{"compound": "Hf2Pt2Au", "space_group": "P4/mbm", "method": "r2SCAN", "ΔE_f [eV per atom]": -0.98}
{"compound": "K3Zn2CoF9", "space_group": "P-3m1", "method": "HSE06", "theoretical bandgap [eV]": 5.07}
{"compound": "RhAs2", "space_group": "Pnnm", "method": "r2SCAN", "ΔE_f [eV per atom]": -0.52}
{"compound": "CaIrZnGa", "space_group": "Amm2", "method": "r2SCAN", "spectral reflectance R(λ) at 450 nm [%]": 55, "spectral reflectance R(λ) at 550 nm [%]": 60, "spectral reflectance R(λ) at 633 nm [%]": 62, "spectral reflectance R(λ) at 650 nm [%]": 62}
{"compound": "Ba7Ru4O15Br2", "space_group": "R-3m", "method": "r2SCAN", "current spin polarisation P [%]": 100}
{"compound": "HfP2", "space_group": "Pnma", "method": "r2SCAN", "electric field gradient V_zz at Hf [×10²¹ V/m²]": -5.61, "quadrupole asymmetry parameter for hafnium": 0.69, "Hf NQCC (absolute value) [MHz]": 457, "frequency of the uppermost Hf NQR line [MHz]": 92.9}
{"compound": "KAg2MoBr8", "space_group": "P-1", "method": "r²SCAN+U+rVV10", "3p-projected electron count per K site in the occupied bands": 6.0, "band center ε_3p − E_F of occupied K states [eV]": -12.63, "4d-projected electron count per Ag site in the occupied bands": 9.8, "band center ε_4d − E_F of occupied Ag states [eV]": -2.97, "4d-projected electron count per Mo site in the occupied bands": 4.6, "band center ε_4d − E_F of occupied Mo states [eV]": -2.83}
{"compound": "K3BN2", "space_group": "R-3c", "method": "r2SCAN", "density-of-states mass of conduction electrons [m_e]": 0.47, "300 K effective density of conduction-band states N_C [per cm³]": 8.2e+18, "energy separation to the next conduction band [eV]": 1.86, "valence-band hole effective mass [m_e]": 8.4, "hole density-of-states effective mass [m_e]": 16, "300 K effective density of valence-band states N_V [per cm³]": 1.6e+21}
{"compound": "Cs2Be2O3", "space_group": "P21/c", "method": "r2SCAN", "Bader partial charge averaged over Cs sites [e]": 0.84, "Bader partial charge averaged over Be sites [e]": 1.73, "Bader partial charge averaged over O sites [e]": -1.72}
{"compound": "CsCdGaBr4", "space_group": "P21/m", "method": "r²SCAN+rVV10", "nearest-neighbour bond length d(Cd–Br) [Å]": 2.58, "nearest-neighbour bond length d(Ga–Br) [Å]": 2.79, "nearest-neighbour bond length d(Cs–Br) [Å]": 3.55}
{"compound": "Cu2Ni3Se8", "space_group": "C2/m", "method": "r2SCAN", "Im ε_inter at ħω = 3 eV": 8.3, "Im ε_inter at ħω = 5 eV": 3.8}
{"compound": "La3AsTe2", "space_group": "Immm", "method": "r²SCAN+rVV10", "ratio of absorption cross-section to particle volume for a small sphere suspended in water at wavelengths of 400 to 700 nm [μm²/μm³]": 9.0, "ratio of absorption cross-section to particle volume for a small sphere suspended in water at wavelengths of 700 to 1350 nm [μm²/μm³]": 22}